## gas-phase reaction AsEt3 → AsHEt2 + C2H4
r2SCAN-D4//PBE0-D3(BJ) results
remark: not checked against measurements
ΔH$_{rxn}$ at 298 K: 113.8 kJ/mol